First-principles data

With r²SCAN with half a core hole, we obtain for an O atom (neighbours Zn at 1.92 Å (which has 4 O), Zn at 1.94 Å (4 O), In at 2.02 Å (4 O)) in amorphous In-Ga-Zn oxide (In:Ga:Zn = 1:3:6) (defect-free, quenched sample 7, 1 eV broadening, energy scale calibrated to ZnO's measured peak) (remark: such values missed their lab check; a learned potential made the glass) an onset of the O K-edge absorption (where the cross-section reaches 0.25 Mb) of 531.16 eV, a centroid of the O K-edge absorption (over 528 to 548 eV) of 538.63 eV, a peak energy of the O K-edge absorption (1st of 2 peaks) of 536.8 eV and a peak energy of the O K-edge absorption (2nd of 2 peaks) of 542.9 eV.
With HSE06 ΔSCF on r²SCAN+rVV10 geometries, we obtain for a C atom (in C5H5; bonded to 2 H and 2 C) of reacted MgCp2 (turned into C10H10ClMg (with Cl from the slab, on Cl and Si)) on dimerized (100) surface of Si0.5Ge0.5 with (2×1) periodicity and one chlorine atom adsorbed on each dimer atom (θ = 0.82 nm⁻²) (remark: not checked against measurements; one random arrangement of the alloy; other products may be lower) a core-level C 1s binding-energy shift (relative to C bonded to H, 2 C and Mg in gaseous MgCp2) of 0.33 eV.
With RPBE on rescaled r²SCAN geometries, we obtain for a free-standing 0.43 nm diameter [001] nanowire of TiSi2 [Fddd] (with a the shortest axis and c the longest, 9 atoms per repeat, as Ti3Si6) (remark: this method missed its lab check on elements' work functions; partly reconstructed from the ideal cut; counted from a Fermi level inside its gap) a work function of 4.11 eV.
With rev-vdW-DF2, we obtain for CF3C(O)CC(CF3)O/Ir(100) a shortest bond from adsorbate O to surface Ir of 2.11 Å, a shortest bond from adsorbate C to surface Ir of 2.04 Å, a O-C bond length within the adsorbate of 1.37 Å, a longest C-C bond length within the adsorbate of 1.53 Å and a C-F bond length within the adsorbate of 1.35 Å.
With rev-vdW-DF2, we obtain for the band of the Si-O stretch of OH bonded to Si (mixed with the bend of OH bonded to Si; motion of the slab's own bonds; the lower in wavenumber of 2 such; one mode per cell) at the reacting site before the step O-MoCl4* + H2O → O-MoCl3(OH)* + HCl (earlier: MoCl5 binds at O-H and loses Cl as HCl) on OH-terminated α-cristobalite SiO2(101) with 4.9 single Si-OH groups per nm² (cell area 1.6 nm²) a mean length of the stretching bonds of 1.642 Å.
Calculations on the reaction CH2C* → CH2* + C* on Al-terminated D023-ZrAl3(110) with harmonic transition-state theory on RPBE//rev-vdW-DF2 yield a log10 of the forward rate constant in s⁻¹ (200 °C) of -3.7, a log10 of the forward rate constant in s⁻¹ (300 °C) of -0.7, a log10 of the forward rate constant in s⁻¹ (400 °C) of 1.3 and a log10 of the backward rate constant in s⁻¹ (300 °C, per site at unit coverages) of -0.2.
Calculations on an O atom (neighbours Ga at 1.85 Å (which has 4 O), Ga at 1.94 Å (5 O), In at 2.09 Å (5 O); 2.83 Å from the defect) at an O vacancy holding one H (charge +1; as H on metal; the missing O was bonded to 3 In; nearest metals In at 2.2 Å, In at 2.5 Å, In at 2.6 Å, In at 2.8 Å and Ga at 3.0 Å) in a-In-Ga-O (cation ratio In:Ga = 3:1) with HSE06 on r²SCAN geometries (remark: such values missed their lab check; a learned potential made the glass) yield a quadrupole coupling C_Q of ¹⁷O of 5.87 MHz and a field-gradient asymmetry η of 0.06.
With r²SCAN-D4/SMD//B3LYP-D4, we obtain for the aqueous cleavage of the Si-N bond of SiF3-N(SiH3)2 (a cluster model of silicon nitride) by HF (2 further explicit waters, etchant at 1 mol/L, associative path) (remark: this method missed its lab check; ωB97M-V's Si-N barriers are far below those from measured etch rates) a Gibbs energy barrier at 25 °C (largest rise from the reactants or any minimum reached first) of 26.1 kJ/mol and a log10 of the Eyring rate per bond in s⁻¹ (25 °C, 1 mol/L of etchant) of 8.2.
With r²SCAN+rVV10, we obtain for a nonpolar o-phase (Pbcn) HfO2 (111) film with 5 layers of metal ions and vacuum on both sides (indexed with a = 4.9 Å, b = 5.7 Å, c = 5.2 Å, clean slab biaxially strained by +1.5%) (remark: not checked against measurements; it may have no barrier to the lower form; only metastable) a surface energy (mean of both faces, relative to the equally strained crystal) of 1.7 J/m², an energy relative to the bulk monoclinic (P21/c) phase without strain of 662.8 meV per cation, an energy above the lowest structure found for this film of 73 meV per cation and a magnitude of the difference between its faces' vacuum levels of 0.00 eV.
Calculations on the reaction 4 IrF6(g) + 10 SiH4(g) → Ir4Si5(s) + 5 SiF4(g) + 18 H2(g) + 4 HF(g) with ωB97M(2) with measured sublimation enthalpies and rev-vdW-DF2's formation energy of the solid (remark: the same calculation in ωB97M-V missed its lab check) yield a reaction enthalpy at 298 K of -61.63 eV.
With r2SCAN, we obtain for In2O3 (Ia-3) with La on 1.56% of the In sites (4.8×10²⁰ cm⁻³) (periodic array of neutral dopants, site beside 6 O, at the undoped r2SCAN lattice, site symmetry 2, no spin-orbit coupling) (remark: the same calculation in HSE06 missed its lab check; another form is close in energy, and other methods may prefer it) a calculated change in the band gap on doping (between the host-like band edges) of 0.068 eV.
Calculations on the IrAl(110)/O-terminated α-quartz SiO2(0001) coincidence interface with Al substituted on Ir sites (1.27 nm² per antisite atom, 10:6 surface unit cells, rotation angle 0°, misfit strains of 1.4% and -0.6% taken up by SiO2) with r2SCAN (remark: not checked against measurements; an idealized interface, with no sites tried inside the SiO2; the partner has distorted; the host has moments that may be an artifact; the conductor would break within itself first; the fracture surfaces are metastable; the bare oxygen-rich face may have a lower form) yield a free-surface segregation energy from a substitutional site in bulk IrAl (negative if bound) (antisite atom on the IrAl fracture surface) of -4.45 eV.
With HSE06 ΔSCF, we obtain for an O atom (bonded to 2 Si at 1.60 to 1.62 Å with an angle of 159°; 3.9 Å from the defect's centre; 1.9 Å into the amorphous SiO2 from the interface) at a Si dangling bond (backed by three Si, a centre of the Pb family) (charge -1; 0.6 Å into the Si from the interface) in a stack of Si(111) with an overlayer of SiO2 (model 2) (remark: atoms' shifts narrowly missed their lab check; one small model of the interface) a core-level O 1s binding-energy shift (relative to the mean line inside the amorphous SiO2 without the defect) of -0.96 eV.
Calculations on an O atom (bonded to H and C, and to Pd of the surface) of intact adsorbed MeOH on bare Pd(111) (coverage 0.95 per nm²) with PBEsol ΔSCF on r²SCAN+rVV10 geometries yield a core-level O 1s binding energy (from the Fermi level, calibrated to one measured line) of 532.55 eV.
Calculations on the reaction SiH3CH3* → CH3* + SiH3* on Co/Si-terminated CoSi(100) precovered with 1.9 (EtCp) per nm² (surface cell area 1.56 nm²) with optB88-vdW//rev-vdW-DF2 (remark: not checked against measurements; it may split as it lands) yield a reaction energy (each species adsorbed separately) of -0.06 eV.
Calculations on the gas-phase reaction TaF5(NH3) → TaF5 + NH3 with a collision-limit estimate on r²SCAN-D4//PBE0-D3(BJ) (remark: not checked against measurements) yield a log10 of an upper bound on the high-pressure rate constant in s⁻¹ (200 °C) of 3.1, a log10 of an upper bound on the high-pressure rate constant in s⁻¹ (300 °C) of 5.5 and a log10 of an upper bound on the high-pressure rate constant in s⁻¹ (400 °C) of 7.1.
With PBE0-D3(BJ)//ωB97X-D3(BJ), we obtain for the gas-phase protolysis Ti(NH2)3F + NH3 → Ti(NH2)4 + HF (remark: the same calculation in ωB97M-V missed its lab check on transition metals' reaction enthalpies) a reaction enthalpy at 298 K of 116.3 kJ/mol.
With HSE06, we obtain for the Vac_C–Be_C pair in diamond (C) (spin magnetic moments of 0 and 1 μB in charge states 0 and -1, respectively) (remark: such values missed their lab check) a relaxation energy (charge 0, from the geometry of charge -1) of 0.24 eV, a Huang Rhys factor (charge 0, from the geometry of charge -1) of 5.3, an effective phonon energy (charge 0, along the 0/-1 configuration coordinate) of 44 meV, a relaxation energy (charge -1, from the geometry of charge 0) of 0.18 eV, a Huang Rhys factor (charge -1, from the geometry of charge 0) of 3.5 and an effective phonon energy (charge -1, along the 0/-1 configuration coordinate) of 51 meV.
Calculations on the point defect Au_Al in wurtzite AlN (charge -2, atom: Al with 4 N at 1.81 to 1.91 Å, 3.1 Å from the defect) with r2SCAN yield a Bader charge of Al (ground state) of 2.40 e and a change in the Bader charge of Al (from the perfect crystal) of 0.00 e.
Calculations on the etch step CH2F2(g) → CH2F (on 1 As) + F (on 1 Ga) (CH2F2 breaking its C-F bond) on bare In0.5Ga0.5As(110) (1.46 nm² cell) with r²SCAN+rVV10 (remark: the alloy is an ordered stand-in) yield a zero-point correction to the activation barrier (from the adsorbed state) of -0.05 eV, a zero-point correction to the transition-state energy (relative to the separated reactants) of -0.03 eV, a zero-point correction to the adsorption energy before reaction of 0.02 eV and a zero-point correction to the reaction energy (from the separated reactants to the product) of -0.02 eV.
Calculations on the Zn_Al–Y_Al pair in alpha-Al2O3 (charge 0, spin 1/2, about C1 symmetry, nucleus: Y with 8 O at 2.07 to 3.04 Å, part of the defect, 4.19 Å from the atom with the most spin) with r²SCAN on HSE06 geometries (remark: the isotropic part lacks core polarization) yield an isotropic ⁸⁹Y hyperfine coupling a of -7.45 MHz and an axial ⁸⁹Y hyperfine coupling b (A∥ = a + 2b) of -3.05 MHz.
Calculations on the P42/mnm phase of SnO2 in which sulfur substitutes for 1.04% of the oxygen atoms (5.7×10²⁰ dopants per cm³) (periodic neutral doping, host r2SCAN lattice, single mirror plane at the site, without spin-orbit coupling) with LAK on r²SCAN geometries (remark: not checked against measurements; another form is close in energy, and other methods may prefer it) yield a number of free carriers per dopant in the host's bands of 0.00.
With r²SCAN with a full core hole, we obtain for an O atom (neighbours Ga at 1.81 Å (which has 4 O), Ga at 1.84 Å (4 O), Zn at 2.01 Å (4 O)) in low-density a-InGaZnO4 (ρ = 5.24 g/cm³) (pristine, quenched model 8, 1 eV broadening, energies calibrated against the measured ZnO peak) (remark: such values missed their lab check; a learned potential made the glass) an onset of the O K-edge absorption (where the cross-section reaches 0.25 Mb) of 532.74 eV, a centroid of the O K-edge absorption (over 528 to 548 eV) of 538.81 eV, a peak energy of the O K-edge absorption (1st of 2 peaks) of 535.2 eV and a peak energy of the O K-edge absorption (2nd of 2 peaks) of 546.5 eV.
Calculations on CH2OH adsorbed on Ru(10-15) precovered with 8.9 O per nm² (1.35 nm² cell) with rev-vdW-DF2 (remark: the search may have missed a lower arrangement of the layer) yield a net Bader charge on the adsorbate of 0.06 e, a work function change on adsorption of -0.25 eV and a highest harmonic wavenumber of the adsorbate of 3371 cm-1.